First-principles data

| formula | symmetry | system | functional | remark | binding energy of interstitial boron to the vacancy excluding ZPE (positive for attraction) [eV] | zero-point-corrected vacancy binding energy E_bind of interstitial B (ZPE from r2SCAN, positive when binding is favorable) [eV] |
|---|---|---|---|---|---|---|
| Ta2AlC | P63/mmc | B trapped at a vacancy of Al, B next to 4 Al and 6 Ta | RPBE on rescaled r2SCAN geometries | not checked against measurements; the lowest interstitial has a host atom off its site, which may take a high barrier to reach; in the undisturbed crystal it would dissolve less, bind to vacancies more strongly and perhaps move faster | 1.17 | 1.26 |